formula & symmetry & case & method & remark & result \\
\hline
Al$_{5}$NiHf & P4/mmm, #123 & - & r2SCAN & - & bulk resistivity at room temperature 16.4 μΩ·cm \\
Sn$_{2}$ZrSe$_{6}$ & R$\bar{3}$, #148 & - & optB88-vdW & doubtful: it includes the strain energy of another functional's geometry & formation energy per atom -0.61 eV atom⁻¹ \\
TaMg$_{2}$N$_{3}$ & C2/m, #12 & - & r2SCAN+D3(BJ)-ATM & - & hole effective mass (harmonic mean over directions) 0.517 m0 \\
AlB2N3 & I-4m2 & +1% biaxial strain in the (001) plane & PET-OMat-S (machine-learned potential) & - & E$_{strain}$ 2.728 meV per atom; mean in-plane normal stress in the tension-positive convention 5.819 GPa \\
HfMg$_{2}$S$_{3}$O & Cm, #8 & - & HSE12s & doubtful & electron band mass 1.53 m0 \\
NiAuO$_{2}$ & P6$_{3}$/mmc, #194 & in the AuRhO$_{2}$ lattice & HSE12s & - & computed VBM–CBM gap 0.00 eV \\
BiAuPt$_{6}$ & Fm$\bar{3}$m, #225 & - & HSE06 & - & N(E) within ~0.2 eV of E$_{F}$ 0.591 states/eV per atom \\
PtFe$_{2}$ & Cmmm, #65 & in the Fe$_{2}$Co lattice & PBEsol & - & lowest ω$_{opt}$(Γ) (< 0 if imaginary) -63.70 cm^-1 \\